{"compound": "fully strained (unrelaxed in-plane) epitaxial Os layer on Au(111)", "method": "r2SCAN+rVV10", "remark": "this method missed its lab check on wetting", "film growth energy per atom for ML 1 with unstrained bulk metal as the reference (negative sign = wetting) [eV]": 2.38, "energy change per atom on transferring metal from its unstrained bulk to monolayer 2 [eV]": -0.32, "energy change per atom on transferring metal from its unstrained bulk to monolayer 3 [eV]": 0.16, "formation energy of the first monolayer per unit area, from the bulk metal and the bare substrate [J/m²]": 5.24, "monolayer binding energy per adatom, relative to atoms in vacuum, for the first ML (> 0 if bound) [eV]": 6.18, "overlayer-to-subsurface energy difference per atom, E_sub − E_surf, for the first ML capped by one substrate layer [eV]": -0.58}
{"compound": "gas-phase dissociative ionization e⁻ + BMe2Br → BMe2 + Br⁺ + 2 e⁻", "method": "r2SCAN-D4//ωB97X-D3(BJ)", "remark": "not checked against measurements", "E_th (thermochemical, 0 K) [eV]": 16.28}